DFT results

We ran DFT-r2SCAN on ZnPdScO4 [C2/c, monoclinic] and found that its r.m.s. amplitude of vibration of zinc parallel to the a axis at 298 K is 0.077 Å, its rms vibrational amplitude of Zn in the b direction at 298 K is 0.079 Å, its root mean square atomic displacement (Zn, ∥ c, 298 K) is 0.075 Å, its r.m.s. amplitude of vibration of palladium parallel to the a axis at 298 K is 0.060 Å, its rms vibrational amplitude of Pd in the b direction at 298 K is 0.061 Å and its root mean square atomic displacement (Pd, ∥ c, 298 K) is 0.061 Å. When BiFeSbO6 [P-3] (at 300 K) is calculated with r²SCAN+U, the a-axis lattice thermal conductivity of a single 100 nm grain is 3.7 W/(m K), the grain-interior phonon thermal conductivity parallel to b at 100 nm grain size is 3.7 W/(m K) and the lattice contribution to the thermal conductivity along c within one grain of size 100 nm is 3.1 W/(m K). We ran DFT-HSE06 on BaPdTe [P63/mmc] and found that its high-frequency dielectric constant ε∞ is 9.29, its refr. index is 3.05, its double refraction is 0.580, its reflectance R (hν < Eg) is 0.256 and its clamped-ion polarisability is 15.2 Å³ per formula unit. We ran r²SCAN+rVV10 on copper(II) tetrachlorogallate [P2_1/c, monoclinic] and found that its r.m.s. amplitude of vibration of copper parallel to the a axis at 298 K is 0.169 Å, its rms vibrational amplitude of Cu in the b direction at 298 K is 0.181 Å, its root mean square atomic displacement (Cu, ∥ c, 298 K) is 0.169 Å, its r.m.s. amplitude of vibration of gallium parallel to the a axis at 298 K is 0.168 Å, its rms vibrational amplitude of Ga in the b direction at 298 K is 0.165 Å and its root mean square atomic displacement (Ga, ∥ c, 298 K) is 0.144 Å. When n-type conduction in LaAg3Se3 [R-3, rhombohedral] is calculated with HSE06 with spin–orbit coupling, the 900 K Seebeck coefficient when doped to 1e+18 carriers per cubic centimeter is -435 uV/K, the 900 K Seebeck coefficient when doped to 1e+19 carriers per cubic centimeter is -243 uV/K and the 900 K Seebeck coefficient when doped to 1e+20 carriers per cubic centimeter is -91 uV/K. When layered double perovskite Cs4CdSb2Cl12 is calculated with r²SCAN+rVV10, the shortest Sb–Cl bond length is 2.50 Å, the shortest Cd–Cl bond length is 2.60 Å and the shortest Cs–Cl bond length is 3.68 Å. When Ag3ZrF7 [Cm, monoclinic] is calculated with DFT-r2SCAN (remark: without LO-TO splitting), the highest optical phonon frequency at Γ is 546 1/cm. We ran DFT-r2SCAN on YAlSe3 [Ama2] and found that its Kurtz–Perry effective second-harmonic generation coefficient dKP is 7.01 pm/V, its max. d_SHG (all polarizations parallel) is 12.9 pm/V and its Miller δ is 0.093 pm/V. We ran PBEsol+U on BaCaFe4O8 [P-31m, trigonal] and found that its high-frequency dielectric constant ε∞ is 4.90, its phonon contribution to the static permittivity is 14.0, its refr. index is 2.21, its double refraction is 0.166, its reflectance R (hν < Eg) is 0.143 and its clamped-ion polarisability is 26.0 Å³ per formula unit. We ran r²SCAN with spin–orbit coupling on n-type conduction in HgCd2SeS2 [Cmc2_1, orthorhombic] and found that its maximum power factor per unit relaxation time (PF/τ) at room temperature is 1.2 ×10¹⁰ W/(m K² s), its maximum power factor per unit relaxation time (PF/τ) at 600 K is 3.3 ×10¹⁰ W/(m K² s) and its maximum power factor per unit relaxation time (PF/τ) at 900 K is 6.1 ×10¹⁰ W/(m K² s). We ran DFT-r2SCAN on LaPtCrO6 [P-31c, trigonal] (remark: has imaginary modes; may be too low, without LO-TO splitting) and found that its highest phonon frequency ω_max is 684 1/cm. When hole transport in chalcopyrite magnesium silicon diphosphide [I-42d, tetragonal] is calculated with PBEsol on HSE06 bands with spin–orbit coupling, the highest phonon energy ħω_max is 64 meV. We ran r²SCAN with spin–orbit coupling on n-type conduction in K2Pb2O3 [I2_13, cubic] and found that its 900 K Seebeck coefficient when doped to 1e+18 carriers per cubic centimeter is -580 uV/K, its 900 K Seebeck coefficient when doped to 1e+19 carriers per cubic centimeter is -383 uV/K, its 900 K Seebeck coefficient when doped to 1e+20 carriers per cubic centimeter is -201 uV/K and its 900 K Seebeck coefficient when doped to 1e+21 carriers per cubic centimeter is -76 uV/K. We ran r²SCAN with spin–orbit coupling on n-type conduction in BaMgSiS4 [P2_1/m, monoclinic] and found that its maximum power factor per unit relaxation time (PF/τ) at room temperature is 16 ×10¹⁰ W/(m K² s), its maximum power factor per unit relaxation time (PF/τ) at 600 K is 30 ×10¹⁰ W/(m K² s) and its maximum power factor per unit relaxation time (PF/τ) at 900 K is 41 ×10¹⁰ W/(m K² s). When LiGaCl3 [Pnma, orthorhombic] is calculated with DFT-r2SCAN, the vibrational contribution to the free energy at 50 K is 31 meV per atom, the vibrational contribution to the free energy at 100 K is 27 meV per atom, the vibrational contribution to the free energy at 200 K is 6 meV per atom, the vibrational contribution to the free energy at 298 K is -25 meV per atom, the vibrational contribution to the free energy at 600 K is -162 meV per atom and the vibrational contribution to the free energy at 1000 K is -404 meV per atom. We ran DFT-r2SCAN on K3Cr11S18 [C2/m, monoclinic] and found that its vibrational contribution to the free energy at 50 K is 44 meV per atom, its vibrational contribution to the free energy at 100 K is 42 meV per atom, its vibrational contribution to the free energy at 200 K is 30 meV per atom, its vibrational contribution to the free energy at 298 K is 8 meV per atom, its vibrational contribution to the free energy at 600 K is -100 meV per atom and its vibrational contribution to the free energy at 1000 K is -302 meV per atom. We ran DFT-r2SCAN on PrSbO4 [P2_1/c, monoclinic] and found that its average phonon frequency of the Pr atoms is 142 1/cm, its average phonon frequency of the Sb atoms is 239 1/cm and its average phonon frequency of the O atoms is 437 1/cm. We ran DFT-r2SCAN on orthorhombic zinc metasilicate pyroxene and found that its highest phonon frequency ω_max is 1137 1/cm, its highest zone-center longitudinal optical phonon frequency is 1137 1/cm, its average phonon frequency ⟨ω⟩ is 460 1/cm, its ΘD from the first moment of the phonon DOS is 883 K, its maximum phonon gap width Δω_max is 56 1/cm and its ZPE is 85.6 meV per atom. When electrons in VFeRuAl [F-43m] is calculated with r²SCAN with spin–orbit coupling (remark: The undoped crystal's own electrons and holes change the coefficient by 10 μV/K or more up to 10²⁰ per cm³ at 300 K, up to 10²⁰ at 600 K and up to 10²¹ at 900 K, and the second set's often at heavier doping and lower temperature too. Those values hang on the overlap, and on giving electrons and holes the same relaxation time. HSE06 gives these bands a gap of 0.71 eV), the 300 K Seebeck coefficient when doped to 1e+18 carriers per cubic centimeter is -4 uV/K, the 300 K Seebeck coefficient when doped to 1e+19 carriers per cubic centimeter is -5 uV/K, the 300 K Seebeck coefficient when doped to 1e+20 carriers per cubic centimeter is -15 uV/K and the 300 K Seebeck coefficient when doped to 1e+21 carriers per cubic centimeter is -30 uV/K. We ran HSE06 with spin–orbit coupling on holes in SnP2Se3S3 [R3] and found that its 300 K Seebeck coefficient when doped to 1e+18 carriers per cubic centimeter is 625 uV/K, its 300 K Seebeck coefficient when doped to 1e+19 carriers per cubic centimeter is 427 uV/K, its 300 K Seebeck coefficient when doped to 1e+20 carriers per cubic centimeter is 231 uV/K and its 300 K Seebeck coefficient when doped to 1e+21 carriers per cubic centimeter is 61 uV/K. When CaZn3O4 [Amm2, orthorhombic] is calculated with DFT-r2SCAN, the largest purely electronic Pockels coefficient rel is 1.34 pm/V. When SrSn4 [Cmcm, orthorhombic] is calculated with DFT-r2SCAN, the vibrational contribution to the free energy at 50 K is 13 meV per atom, the vibrational contribution to the free energy at 100 K is 4 meV per atom, the vibrational contribution to the free energy at 200 K is -30 meV per atom, the vibrational contribution to the free energy at 298 K is -77 meV per atom, the vibrational contribution to the free energy at 600 K is -264 meV per atom and the vibrational contribution to the free energy at 1000 K is -572 meV per atom. We ran r²SCAN with spin–orbit coupling on electrons in Na2LiAlF6 [P21/c] and found that its 300 K Seebeck coefficient when doped to 1e+18 carriers per cubic centimeter is -426 uV/K, its 300 K Seebeck coefficient when doped to 1e+19 carriers per cubic centimeter is -233 uV/K and its 300 K Seebeck coefficient when doped to 1e+20 carriers per cubic centimeter is -80 uV/K. When thallium(I) hexafluoroarsenate [R-3, rhombohedral] is calculated with DFT-r2SCAN (remark: without LO-TO splitting), the highest optical phonon frequency at Γ is 665 1/cm. When GaCr5S8 [Cm, monoclinic] is calculated with DFT-r2SCAN (remark: has imaginary modes; without LO-TO splitting), the highest optical phonon frequency at Γ is 386 1/cm. We ran DFT-r2SCAN on Ba3Al2Sn2 [Immm] and found that its highest phonon frequency ω_max is 370 1/cm, its average phonon frequency ⟨ω⟩ is 119 1/cm, its ΘD from the first moment of the phonon DOS is 229 K, its maximum phonon gap width Δω_max is 88 1/cm, its ZPE is 22.2 meV per atom and its specific isochoric heat capacity cv at T = 298 K is 0.239 kJ/(kg K). When hole transport in double perovskite Sr2CdTeO6 is calculated with r²SCAN with spin–orbit coupling, the 900 K Seebeck coefficient when doped to 1e+18 carriers per cubic centimeter is 851 uV/K, the 900 K Seebeck coefficient when doped to 1e+19 carriers per cubic centimeter is 653 uV/K, the 900 K Seebeck coefficient when doped to 1e+20 carriers per cubic centimeter is 455 uV/K and the 900 K Seebeck coefficient when doped to 1e+21 carriers per cubic centimeter is 258 uV/K. When GdCrTeO6 [P-31c, trigonal] is calculated with r²SCAN+U (remark: without LO-TO splitting), the highest optical phonon frequency at Γ is 738 1/cm. We ran DFT-r2SCAN on La6Al2SiS14 [P3, trigonal] and found that its maximum e33 over all directions is 0.45 C m⁻², its largest longitudinal piezoelectric charge coefficient is 12.8 pC/N, its maximum shear piezoelectric response d_shear is 16.0 pC/N, its absolute value of the hydrostatic piezoelectric modulus dh is 0.0 pC/N, its max. longitudinal piezo voltage constant g is 75.3 mV m/N and its highest thickness coupling coefficient k_t² is 1.6 %. When SVPO [C2/m, monoclinic] is calculated with DFT-r2SCAN, the electron Fröhlich coupling constant is 9.89, the Fröhlich polaron coupling constant for holes is 7.52 and the mean polar LO phonon energy is 36 meV. When KPdZrF7 [Pnna, orthorhombic] (at 300 K) is calculated with DFT-r2SCAN, the phonon frequency below which 50% of the heat is carried is 49 1/cm and the phonon frequency below which 90% of the heat is carried is 328 1/cm. When hole transport in CuAlSnS4 [Imma, orthorhombic] is calculated with r²SCAN with spin–orbit coupling (remark: The undoped crystal's own electrons and holes change the coefficient by 10 μV/K or more up to 10¹⁸ per cm³ at 600 K and up to 10¹⁹ at 900 K, and the second set's often at heavier doping and lower temperature too. Those values, of which some even have their sign reversed, hang on the gap, and on giving electrons and holes the same relaxation time. r2SCAN usually makes a gap too narrow. HSE06 gives these bands a gap of 1.46 eV), the maximum power factor per unit relaxation time (PF/τ) at room temperature is 38 ×10¹⁰ W/(m K² s), the maximum power factor per unit relaxation time (PF/τ) at 600 K is 56 ×10¹⁰ W/(m K² s) and the maximum power factor per unit relaxation time (PF/τ) at 900 K is 63 ×10¹⁰ W/(m K² s).